DFT results

iodine-doped CdTe (F-43m) with a dopant concentration of 9.0×10²⁰ atoms/cm³ (6.25% of the tellurium replaced), ordered neutral dopants, undoped-host lattice (r2SCAN+rVV10), site sym. -43m by r2SCAN (remark: not checked against measurements) → mean nearest-neighbor distance of I 3.038 Å, displacement of I from the lattice site 0.00 Å, mean nearest-neighbor distance of the replaced atom in the undoped host 2.822 Å